According to r²SCAN, C-type GaP3O9 (Cc) has a modulus of elasticity in shear of 55 GPa and an E of 130 GPa.